First-principles data

## monoclinic O2Zr, F_i-Ti_Zr associate, charge -2, spin 1/2, about C1 symmetry, nucleus: O with 1 Ti at 1.97 Å and 2 Zr at 2.06 to 2.10 Å, 1.97 Å from the atom with the most spin
r2SCAN on HSE06 geometries results
remark: in a test radical the isotropic part was over 25% off the all-electron value
a_iso(¹⁷O): 5.12 MHz
¹⁷O dipolar hyperfine coupling T (A∥ = a_iso + 2T): -0.24 MHz